amorphous SiO2 with 4.1 OH per 100 Å² of surface, tricarbonyl(trimethylenemethane)ruthenium adsorbed on a full inhibitor layer of phenol (bound by phenol + OH* → C6H5O* + H2O; 4.1 per nm²), less one molecule per cell,, surface cell area 1.45 nm² by transition-state theory on rev-vdW-DF2//r²SCAN+rVV10 (remark: not checked against measurements; one patch of a glass that a learned potential made; the slab has a lower form; with estimated vibrations) -> common logarithm of k_des in s⁻¹ for the molecularly adsorbed species leaving intact at 150 °C 12.4
bare W(110), reaction [C6H5N]H* + LaCp3 → [C6H5N]La(C5H5)2* + CpH (LaCp3 = tris(cyclopentadienyl)lanthanum) at a full inhibitor layer of aniline (bound by aniline → C6H6N* + ½ H2; 2.7 per nm²), 1.48 nm² cell, gas at 10 Pa by transition-state theory on optB88-vdW//r²SCAN+rVV10 (remark: not checked against measurements; with estimated vibrations) -> log10(r_net / s⁻¹) per site at 150 °C, competing reactions neglected -5.9, log10(r_net / s⁻¹) per site at 250 °C, competing reactions neglected -3.4, log10(r_net / s⁻¹) per site at 350 °C, competing reactions neglected -3.2
clean (100)-oriented TiN surface, reaction Ru(tmm)(CO)3 → Ru(tmm)(CO)2* + CO* (Ru(tmm)(CO)3 = tricarbonyl(trimethylenemethane)ruthenium) at a full inhibitor layer of 1-octanethiol (bound by OctSH → C8H17S* + ½ H2; 5.6 per nm²), less one molecule per cell,, A = 1.78 nm², P = 10 Pa by transition-state theory on r²SCAN+rVV10 (remark: not checked against measurements; a higher saddle may lie on the way; from a constrained structure, not a true saddle; its electronic state is in doubt; the product can fall back, so it assumes a further step that takes 1 s; the reference layer relaxed to a lower form; with estimated vibrations) -> log10(r_net / s⁻¹) per site at 150 °C, competing reactions neglected -32.3, log10(r_net / s⁻¹) per site at 250 °C, competing reactions neglected -28.8, log10(r_net / s⁻¹) per site at 350 °C, competing reactions neglected -26.3
amorphous HfO2 with 6.7 OH per nm², reaction O-H* + HfCl4 → O-HfCl3* + HCl at a full inhibitor layer of 1,2,4-triazole (bound by triazole + OH* → C2H2N3* + H2O; 4.2 per nm²), less one molecule per cell,, 1.19 nm² cell, gas at 10 Pa by transition-state theory on HSE06-D3(BJ)//r²SCAN+rVV10 (remark: not checked against measurements; an unconfirmed saddle; one patch of a glass that a learned potential made; with estimated vibrations) -> Arrhenius activation energy of the reaction from the adsorbed state at 250 °C 1.25 eV, log10(k/s⁻¹) from the adsorbed state at 250 °C 1.1, log10 of the reaction probability at 250 °C -1.9
clean ruthenium (0001) surface, reaction [C4H10O3Si]H* + HfCp(NMe2)3 → [C4H10O3Si]Hf(C5H5)(NMe2)2* + HNMe2 (HfCp(NMe2)3 = (cyclopentadienyl)tris(dimethylamido)hafnium) at a full inhibitor layer of butyltrihydroxysilane (bound by Si(nBu)(OH)3 → SiC4H11O3* + ½ H2; 5.1 per nm²), less one molecule per cell,, A = 1.57 nm², P = 10 Pa by transition-state theory on optB88-vdW//r²SCAN+rVV10 (remark: not checked against measurements; an unconfirmed saddle; the reference layer relaxed to a lower form; with estimated vibrations) -> Arrhenius activation energy of the reaction from the adsorbed state at 250 °C 1.15 eV, log10(k/s⁻¹) from the adsorbed state at 250 °C -2.7, log10 of the reaction probability at 250 °C -13.8
bare Cu(111), reaction Ru(tmm)(CO)3 → Ru(tmm)(CO)2* + CO* (Ru(tmm)(CO)3 = tricarbonyl(trimethylenemethane)ruthenium) at a full inhibitor layer of 1,2,4-triazole (bound by triazole → C2H2N3* + ½ H2; 5.4 per nm²), 1.48 nm² cell by r²SCAN+rVV10 (remark: a spectator ligand has slipped on or left its metal; the inhibitors move aside, over an unknown barrier) -> Ru–C distance of the forming or breaking bond in the activated complex 3.11 Å, C–Cu distance of the forming or breaking bond in the activated complex 2.89 Å